| compound | symmetry | theory | imaginary part of the film's refractive index at 365 nm | index of refraction of the film at 365 nm |
|---|---|---|---|---|
| Nb2Ni3RhZn2 | Pn-3m | r2SCAN, with independent particles | 3.77 | 3.12 |
| Bi2Hf4Ir3Pt2ScSn2Te | Cm | r2SCAN with the gap of HSE06, with independent particles | 2.55 | 4.08 |
| Ca12Al8Sb15As | Pm | r2SCAN with the gap of HSE06, with independent particles | 2.50 | 3.98 |
| O3TiZr2 | P-62m | r2SCAN+U with the gap of HSE06, with independent particles | 2.49 | 2.14 |
| InRu3Sc2 | P-3m1 | r2SCAN, with independent particles | 2.40 | 3.40 |
| O2SnZr2 | I4/mmm | r2SCAN, with independent particles | 2.33 | 2.65 |
| rutile O2Ru | - | r2SCAN, with independent particles | 1.26 | 2.57 |
| TaVIr2Ge2 | I-42d | r2SCAN with the gap of HSE06, with independent particles | 2.55 | 3.50 |
| IrOs3Ta2Zn2 | Pn-3m | r2SCAN, with independent particles | 3.60 | 4.46 |
| alpha-O4SnW | - | r2SCAN+U with the gap of HSE06, with independent particles | 0.69 | 3.07 |
| CaNi2O6Pd | Cmmm | r2SCAN+U, with independent particles | 1.66 | 2.28 |
| B3CDy12Pb4 | Im-3m | r2SCAN, with independent particles | 2.92 | 3.29 |
| InSbSn3 | Cc | r2SCAN, with independent particles | 2.96 | 3.28 |
| Al3CaMgPSi3Sr | Pm | r2SCAN with the gap of HSE06, with independent particles | 2.53 | 3.88 |
| AsBe4Si | Cmmm | r2SCAN, with independent particles | 2.10 | 4.64 |
| Bi2Ca2O12Ta2Ti | Pc | r2SCAN with the gap of HSE06, with independent particles | 0.00 | 2.44 |
| AlBiGaInSb2 | P3m1 | r2SCAN, with independent particles | 2.37 | 4.03 |
| CuMn2ReSi5 | Imm2 | r2SCAN with the gap of HSE06, with independent particles | 1.51 | 4.51 |
| Bi3Ca5O28Ta5Ti3 | P1 | r2SCAN with the gap of HSE06, with independent particles | 0.03 | 2.59 |
| HfAsTe | Immm | r2SCAN, with independent particles | 2.00 | 3.55 |
| AsGeTa | P4/nmm | r2SCAN, with independent particles | 2.68 | 4.06 |
| Bi3Ga4Sb | I-42m | r2SCAN, with independent particles | 2.74 | 3.92 |
| Ge2Sc2Se5 | P-3m1 | r2SCAN+rVV10 with the gap of HSE06, with independent particles | 3.47 | 3.36 |
| half-Heusler BiPtSc | - | r2SCAN, with independent particles | 2.33 | 2.94 |
| Mo3N4Ti | Fmm2 | r2SCAN, with independent particles | 2.25 | 3.99 |
| Al3Ga2O8 | C2/m | r2SCAN, with independent particles | 0.07 | 1.65 |
| Hf5Si3B | P63/mcm | r2SCAN, with independent particles | 2.61 | 2.89 |
| Re2TaTi | Fm-3m | r2SCAN, with independent particles | 2.64 | 4.09 |
| Ti2NbFe2NiAs3 | I-4m2 | r2SCAN with the gap of HSE06, with independent particles | 3.04 | 3.99 |
| Ir2Te5 | Pbcn | r2SCAN+rVV10, with independent particles | 3.05 | 3.50 |
| BaMgGe | P4/nmm | r2SCAN, with independent particles | 3.00 | 2.75 |
| Li2AgSb | F-43m | r2SCAN with the gap of HSE06, with independent particles | 2.28 | 4.19 |